Simulation summary

| Compound | Space group | System | Theory | Remark | Result |
|---|---|---|---|---|---|
| tetragonal beryllium telluride(100) surface | P42/mnm | - | the study of adsorption in HSE06 (starting from r²SCAN's structures) | - | CO adsorption energy (HSE06) -0.59 eV |
| triclinic AgBi2TaO4(TeO3)2(110) surface | P-1 | slab: large | the study of adsorption in HSE06 (starting from r²SCAN's structures) | - | CO adsorption energy (HSE06) -0.30 eV |
| tetragonal Mg2NiF6(110) surface | P42/mnm | - | the study of adsorption in HSE06 (starting from r²SCAN's structures) | - | CO adsorption energy (HSE06) -0.63 eV |
| tetragonal BeGa2Se4(103) surface | I-42m | - | the study of adsorption in HSE06 (starting from r²SCAN+rVV10's structures) | - | CO adsorption energy (HSE06) -0.50 eV |
| monoclinic CuGaSiTe4(010) surface | Pc | slab: large | the study of adsorption in HSE06 (starting from r²SCAN+rVV10's structures) | - | CO adsorption energy (HSE06) -0.01 eV |
| monoclinic CuSi2P3(010) surface | Cc | slab: large | the study of adsorption in HSE06 (starting from r²SCAN's structures) | - | CO adsorption energy (HSE06) -0.55 eV |
| monoclinic CoSiTe(100) surface | P21/c | slab: large | the study of adsorption in HSE06 (starting from r²SCAN+rVV10's structures) | - | CO adsorption energy (HSE06) -1.73 eV |
| cuprite copper(I) oxide(111) surface | - | - | the study of adsorption in HSE06 (starting from r²SCAN's structures) | - | CO adsorption energy (HSE06) -1.28 eV; H2O adsorption energy (HSE06) -0.91 eV; HSE06-calculated ΔΔE_ads(CO − H2O) -0.37 eV |
| monoclinic NaCuReCl6(001) surface | P21 | slab: large | the study of adsorption in HSE06 (starting from r²SCAN+rVV10's structures) | - | CO adsorption energy (HSE06) -0.65 eV |
| wurtzite manganese telluride(10-10) surface | P63mc | slab: large | the study of adsorption in HSE06 (starting from r²SCAN's structures) | - | CO adsorption energy (HSE06) 0.00 eV |
| monoclinic BiCuO2(001) surface | P21/m | slab: large | the study of adsorption in HSE06 (starting from r²SCAN's structures) | - | CO adsorption energy (HSE06) -0.05 eV |
| trigonal CaZn2P2(0001) surface | P-3m1 | - | the study of adsorption in HSE06 (starting from r²SCAN's structures) | - | CO adsorption energy (HSE06) -0.16 eV |
| orthorhombic Pr2ZrS5(011) surface | Pnma | - | the study of adsorption in HSE06 (starting from r²SCAN+rVV10's structures) | - | CO adsorption energy (HSE06) -0.37 eV |
| hexagonal gallium(III) selenide(10-10) surface | P61 | slab: large | the study of adsorption in HSE06 (starting from r²SCAN's structures) | - | CO adsorption energy (HSE06) -0.28 eV |
| orthorhombic CaSc2S4(100) surface | Pnma | - | the study of adsorption in HSE06 (starting from r²SCAN's structures) | - | CO adsorption energy (HSE06) -0.41 eV |
| tetragonal Ba3In2O6(001) surface | I4/mmm | - | the study of adsorption in HSE06 (starting from r²SCAN's structures) | - | CO adsorption energy (HSE06) -0.34 eV |
| monoclinic Cu2ReCl6(011) surface | P21/c | slab: large | the study of adsorption in HSE06 (starting from r²SCAN+rVV10's structures) | - | CO adsorption energy (HSE06) -0.73 eV |
| alpha-zinc phosphide(101) surface | - | - | the study of adsorption in HSE06 (starting from r²SCAN's structures) | - | CO adsorption energy (HSE06) -0.20 eV |
| Na2HfTe3 | R-3 | (2-1-13) surface | the study of adsorption in HSE06 (starting from r²SCAN+rVV10's structures) | - | CO adsorption energy (HSE06) -0.63 eV |
| NiWO4 | P2/c | (010) surface, slab: large | the study of adsorption in HSE06 (starting from r²SCAN's structures) | - | CO adsorption energy (HSE06) -0.40 eV |
| orthorhombic CuNiVO4(010) surface | Cmcm | - | the study of adsorption in HSE06 (starting from r²SCAN's structures) | - | CO adsorption energy (HSE06) -0.53 eV; H2O adsorption energy (HSE06) -0.71 eV; HSE06-calculated ΔΔE_ads(CO − H2O) 0.18 eV |
| Cu2BeSiS4 | I-42m | (001) surface, slab: large | the study of adsorption in HSE06 (starting from r²SCAN's structures) | - | CO adsorption energy (HSE06) -0.80 eV |
| Sn3O4 | P21/c | (100) surface | the study of adsorption in HSE06 (starting from r²SCAN+rVV10's structures) | - | CO adsorption energy (HSE06) -0.01 eV |
| Ba2Ag2NiO2Se2 | I4/mmm | (105) surface | the study of adsorption in HSE06 (starting from r²SCAN's structures) | - | CO adsorption energy (HSE06) -1.27 eV |
| Fe3(BO3)2 | Pnnm | (011) surface, slab: large | the study of adsorption in HSE06 (starting from r²SCAN's structures) | - | CO adsorption energy (HSE06) -0.35 eV |
| ZnTiN2 | Pna21 | (100) surface, slab: large | the study of adsorption in HSE06 (starting from r²SCAN+rVV10's structures) | - | CO adsorption energy (HSE06) -1.47 eV |
| cubic CdZn7Se8(110) surface | F-43m | - | the study of adsorption in HSE06 (starting from r²SCAN's structures) | on one of two sides that nearly tie | CO adsorption energy (HSE06) -0.21 eV |
| MgAgAs-type TiPtGe(100) surface | - | slab: large | the study of adsorption in HSE06 (starting from r²SCAN+rVV10's structures) | - | CO adsorption energy (HSE06) -1.80 eV |
| cubic RhSbS(100) surface | P213 | slab: large | the study of adsorption in HSE06 (starting from r²SCAN+rVV10's structures) | - | CO adsorption energy (HSE06) -1.63 eV |
| rhombohedral rhenium tribromide(11-23) surface | R-3m | - | the study of adsorption in HSE06 (starting from r²SCAN+rVV10's structures) | - | CO adsorption energy (HSE06) -0.25 eV |
| CsCuHfSe3 | P21/m | (001) surface | the study of adsorption in HSE06 (starting from r²SCAN+rVV10's structures) | - | CO adsorption energy (HSE06) -0.53 eV |
| monoclinic scandium(III) telluride(101) surface | C2/c | - | the study of adsorption in HSE06 (starting from r²SCAN's structures) | - | CO adsorption energy (HSE06) -0.65 eV |